Simulation summary

compound & symmetry & case & lab value & functional & calculated band gap [eV] \\
\hline
Au5Ag4Ge & P4/mmm & - & - & MS1 & 0.00 \\
BaTiPt & P4/nmm & - & - & HSE06 & 0.00 \\
CdSnAs2 & Fdd2 & - & CdSnAs2 (chalcopyrite, I-42d): band gap 0.26 eV (298 K) & MS-PBEl & 0.00 \\
Ca2TeCl2 & P-3m1 & (11-20) surface, 9.0 Å film & - & r2SCAN & 3.16 \\
Rh₃Cu & I4/mmm & - & - & r2SCAN & 0.00 \\
Zr₂AuAl₂(100) & P4/mbm & 16.4-Å-thick slab & - & HSE06 & 0.00 \\
β-NaFeO2-type CdGeN₂ & - & - & - & GW (G0W0@r2SCAN) & 2.16 \\
SrSiAs₂(110) & I4̄2d & 7.5-Å-thick slab & - & HSE06 & 1.91 \\